HfO2 (Pca21), zirconium-on-hafnium substitution paired with interstitial hydrogen, charge +1, C1 symmetry, local vibrational mode: the highest of 3, mainly a stretch of O-H
functional: DFT (r2SCAN)
share of the mode's kinetic energy (on the defect's H): 0.94
share of the mode's kinetic energy (on an O 0.97 Å from the defect's H): 0.06